Computed values

CaHfN2 (space group Imma), C2/m order / r2SCAN / computed band gap Eg 0.0 eV
BaLaTi2C5 (space group P4/mmm) / PBEsol / incompressibility 124 GPa
La2PdNiBi2 (space group P-6m2) / PBEsol / enthalpy of formation -0.8 eV/atom
Ag4Al3GaTe8 (space group Cm) / PBEsol / computed band gap Eg 0.0 eV